First-principles data

| crystal | functional | ε(0) | density [g/cm3] | maximum diameter of a sphere that can be included [Å] |
|---|---|---|---|---|
| Zn-ZIF with Br at the 2-position and H at the 4- and 5-positions of the linker | The DFT code (rVV10) | 2.18 | 1.41 | 10.6 |